Calculated properties

Compound  Space group  System  experiment  Method  Result
BaIr  R$\bar{3}$m  -  -  r2SCAN  lattice parameter a 4.394 Å; lattice constant c 27.15 Å; theoretical density 7.234 g/cm³; mean nearest-neighbour (NN) spacing 2.917 Å; min. NN distance for Ir 2.537 Å
ZnGa$_2$S$_4$  P$\bar{3}$m1  at 8 GPa  ZnGa2S4 (defect chalcopyrite, I-4) at ambient pressure: density = 3.8 g/cm³ (structure uncertain)  HSE06+D3  lattice parameter a 3.582 Å; lattice constant c 22.47 Å; theoretical density 4.430 g/cm³; mean nearest-neighbour (NN) spacing 2.240 Å; shortest Ga nearest-neighbour distance 2.153 Å; largest Ga–ligand distance in the first coordination shell 2.545 Å
Al4NAs3  Amm2  at 8 GPa  -  r2SCAN  lattice parameter a 3.669 Å; lattice parameter b 7.439 Å; lattice constant c 10.39 Å; theoretical density 4.063 g/cm³; mean nearest-neighbour (NN) spacing 2.141 Å; shortest Al nearest-neighbour distance 1.934 Å
cubic Laves phase TiCo$_2$  -  -  a = 6.69 Å (MgCu2 type (C15))  r2SCAN  lattice parameter a 6.578 Å; theoretical density 7.735 g/cm³; mean nearest-neighbour (NN) spacing 2.459 Å
MgSc$_2$Fe  P4/mmm  -1% biaxial strain in the (001) plane  -  r2SCAN  lattice parameter a 3.121 Å; lattice constant c 7.838 Å; theoretical density 3.700 g/cm³; mean nearest-neighbour (NN) spacing 2.776 Å; shortest Sc nearest-neighbour distance 2.660 Å; largest Sc–ligand distance in the first coordination shell 3.285 Å
In$_3$GaTeSe$_3$  R3m  -  -  HSE06+D3  lattice parameter a 4.032 Å; lattice constant c 51.54 Å; theoretical density 5.345 g/cm³; mean nearest-neighbour (NN) spacing 2.651 Å; shortest Se nearest-neighbour distance 2.548 Å; largest Se–ligand distance in the first coordination shell 2.642 Å
thortveitite-type Sc2Ge2O7  C2/m  at 12 GPa  -  HSE06  lattice parameter a 6.458 Å; lattice parameter b 8.389 Å; lattice constant c 4.816 Å; theoretical density 4.509 g/cm³; shortest Sc nearest-neighbour distance 2.031 Å; largest Sc–ligand distance in the first coordination shell 2.129 Å
Ni$_9$BiSb$_2$O$_3$  P$\bar{3}$m1  -  -  r2SCAN  lattice parameter a 5.630 Å; lattice constant c 6.883 Å; theoretical density 9.043 g/cm³; mean nearest-neighbour (NN) spacing 2.143 Å; shortest Sb nearest-neighbour distance 2.757 Å; largest Sb–ligand distance in the first coordination shell 2.817 Å
C$_6$H$_9$N$_3$S$_2$  P2$_1$  +1.5% biaxial strain in the (001) plane  -  rVV10  lattice parameter a 6.150 Å; lattice parameter b 7.523 Å; lattice constant c 10.27 Å; theoretical density 1.309 g/cm³; mean nearest-neighbour (NN) spacing 1.186 Å; shortest C nearest-neighbour distance 1.084 Å
BiVO4  Cmcm  -  BiVO4 (pucherite, Pbcn): density = 6.57 g/cm³  r2SCAN  lattice parameter a 5.900 Å; lattice parameter b 8.782 Å; lattice constant c 7.430 Å; theoretical density 5.589 g/cm³; mean nearest-neighbour (NN) spacing 1.814 Å
MgZr6Al  Cmmm  P4/mmm order  -  r2SCAN  lattice parameter a 6.259 Å; lattice parameter b 6.267 Å; lattice constant c 8.839 Å; theoretical density 5.734 g/cm³; mean nearest-neighbour (NN) spacing 3.094 Å
Ca2Ta2O7  Fd-3m  -  a = 10.42 Å (pyrochlore)  HSE06  lattice parameter a 10.44 Å; theoretical density 6.468 g/cm³; mean nearest-neighbour (NN) spacing 2.051 Å; shortest Ta nearest-neighbour distance 1.972 Å; largest Ta–ligand distance in the first coordination shell 1.972 Å
Hg$_3$GeO$_4$  P1  +1.5% biaxial strain in the (100) plane  -  r²SCAN+D3(BJ)  lattice parameter a 5.089 Å; lattice parameter b 5.604 Å; lattice constant c 5.802 Å; theoretical density 8.707 g/cm³; mean nearest-neighbour (NN) spacing 1.896 Å; shortest Ge nearest-neighbour distance 1.740 Å
Zr$_2$Ir$_2$Al$_3$Ga  Cm  +2% biaxial strain in the (010) plane  -  r2SCAN  lattice parameter a 9.913 Å; lattice parameter b 4.094 Å; lattice constant c 6.794 Å; theoretical density 8.643 g/cm³; mean nearest-neighbour (NN) spacing 2.604 Å; shortest Ga nearest-neighbour distance 2.573 Å
fluorite-type PtSn$_2$  -  +0.75% biaxial strain in the (111) plane  unstrained PtSn2 (fluorite type, Fm-3m): a = 6.425 Å  r2SCAN  lattice parameter a 6.498 Å; theoretical density 10.47 g/cm³; mean nearest-neighbour (NN) spacing 2.794 Å; shortest Pt nearest-neighbour distance 2.794 Å; largest Pt–ligand distance in the first coordination shell 2.820 Å; strain perpendicular to the (111) plane -0.874 %
HfTiNi$_2$Cu$_2$In$_2$  P$\bar{4}$m2  P-4m2 order with 33% unlike pairs  -  r2SCAN  lattice parameter a 4.499 Å; lattice constant c 6.148 Å; theoretical density 9.347 g/cm³; mean nearest-neighbour (NN) spacing 2.654 Å
AlNi2Cu5  C2/m  at 5 GPa  -  r2SCAN  lattice parameter a 8.036 Å; lattice parameter b 3.510 Å; lattice constant c 7.006 Å; theoretical density 8.635 g/cm³; mean nearest-neighbour (NN) spacing 2.466 Å; shortest Al nearest-neighbour distance 2.461 Å
Hf3SnO8  R-3m  at 15 GPa  -  r2SCAN  lattice parameter a 3.489 Å; lattice constant c 34.75 Å; theoretical density 10.64 g/cm³; mean nearest-neighbour (NN) spacing 2.142 Å; avg. NN distance at the Sn site (8 neighbors) 2.155 Å
TaAlCo3Cu  R3m  -  -  PBEsol  lattice parameter a 4.726 Å; lattice constant c 11.31 Å; theoretical density 10.21 g/cm³; mean nearest-neighbour (NN) spacing 2.448 Å
TaNbPd$_6$  P$\bar{6}$m2  +1% biaxial strain in the (11-20) plane  -  r2SCAN  lattice parameter a 5.538 Å; lattice constant c 4.694 Å; theoretical density 12.26 g/cm³; mean nearest-neighbour (NN) spacing 2.724 Å; shortest Pd nearest-neighbour distance 2.714 Å; largest Pd–ligand distance in the first coordination shell 2.845 Å
Cd$_6$STe$_5$  P3m1  -  -  HSE06  lattice parameter a 4.566 Å; lattice constant c 22.40 Å; theoretical density 5.520 g/cm³; mean nearest-neighbour (NN) spacing 2.766 Å
FeB  P$\bar{6}$m2  -0.75% uniaxial strain along [1-100]  unstrained FeB (Pnma): density = 6.75 g/cm³  r2SCAN  lattice parameter a 2.619 Å; lattice constant c 2.678 Å; theoretical density 6.927 g/cm³; mean nearest-neighbour (NN) spacing 2.020 Å; shortest B nearest-neighbour distance 2.020 Å; largest B–ligand distance in the first coordination shell 2.023 Å
Fe$_2$Rh$_5$Si  Pbam  -  -  r2SCAN  lattice parameter a 5.212 Å; lattice parameter b 10.06 Å; lattice constant c 4.057 Å; theoretical density 10.21 g/cm³; mean nearest-neighbour (NN) spacing 2.471 Å
Zr$_3$Ti$_3$C$_2$N$_4$  Pmm2  +2.4% uniaxial strain along [010]  -  r2SCAN  lattice parameter a 3.140 Å; lattice parameter b 4.585 Å; lattice constant c 9.428 Å; theoretical density 6.083 g/cm³; mean nearest-neighbour (NN) spacing 2.184 Å; shortest N nearest-neighbour distance 2.138 Å
spinel MgCo$_2$O$_4$  -  -  a = 8.13 Å (H1_1 (spinel type), diffraction)  PBEsol  lattice parameter a 8.068 Å; theoretical density 5.215 g/cm³; mean nearest-neighbour (NN) spacing 1.912 Å
Sn4Ge4SeSTe6  #2  +1.2% biaxial strain in the (001) plane  -  r2SCAN  lattice parameter a 7.531 Å; lattice parameter b 8.647 Å; lattice constant c 8.602 Å; theoretical density 5.957 g/cm³; mean nearest-neighbour (NN) spacing 2.891 Å; shortest S nearest-neighbour distance 2.851 Å
Pb$_2$STe  Amm2  -  -  r²SCAN+rVV10  lattice parameter a 4.533 Å; lattice parameter b 4.362 Å; lattice constant c 12.16 Å; theoretical density 7.925 g/cm³; mean nearest-neighbour (NN) spacing 2.852 Å
TlInSe  C2/m  +0.5% biaxial strain in the (001) plane  -  r2SCAN  lattice parameter a 13.24 Å; lattice parameter b 4.261 Å; lattice constant c 7.781 Å; theoretical density 7.213 g/cm³; mean nearest-neighbour (NN) spacing 2.891 Å; shortest Tl nearest-neighbour distance 3.045 Å
Ti$_3$Ru$_2$Cu  P4/mmm  -  -  r2SCAN  lattice parameter a 3.067 Å; lattice constant c 9.197 Å; theoretical density 7.854 g/cm³; mean nearest-neighbour (NN) spacing 2.649 Å
Hf$_2$TiPd$_2$Ni$_2$Sb$_4$  Pm  at 16 GPa  -  r2SCAN  lattice parameter a 6.464 Å; lattice parameter b 3.940 Å; lattice constant c 7.425 Å; theoretical density 10.73 g/cm³; mean nearest-neighbour (NN) spacing 2.521 Å; shortest Sb nearest-neighbour distance 2.433 Å
SnMgSSe  -  atomically thin sheet  -  PBEsol  lattice parameter a 4.029 Å; mean nearest-neighbour (NN) spacing 2.538 Å; thickness between the outermost atoms 4.741 Å; shortest Se nearest-neighbour distance 2.746 Å; largest Se–ligand distance in the first coordination shell 2.746 Å
Cs$_2$SnGeI$_6$  R3m  -  -  PBEsol  lattice parameter a 8.461 Å; lattice constant c 41.57 Å; theoretical density 4.712 g/cm³; mean nearest-neighbour (NN) spacing 3.201 Å; shortest Sn nearest-neighbour distance 3.037 Å; largest Sn–ligand distance in the first coordination shell 3.078 Å